{"compound": "CH3OH adsorbed on Mo(110) precovered with 2.9 (CH3)3CN per nm²", "system": "1.75 nm² cell", "method": "r²SCAN+rVV10//rev-vdW-DF2", "remark": "the same calculation in rev-vdW-DF2 missed its lab check on clean surfaces", "E_ads (negative if bound) [eV]": -0.57}